formula, symmetry, case, method, result
cubic F6HfMn, "Fm-3m, #225", "Mn_Hf^{×} center, 32-atom cell", TASK, total spin magnetic moment of the cell 23 Bohr magnetons; max. atomic spin moment ms 4.720 Bohr magnetons
Ti3Ge, I4/mmm, "Si substituting for Ge, 1 in 9", DFT (PBEsol), D(E) averaged from about 0.4 eV below to about 0.4 eV above EF 1.140 states/eV per atom